Simulation summary

Q: What does r²SCAN give for La2Ni3CuSb4 (P-4m2, no. 115)?
A: The volume is 20.5 Å³/atom.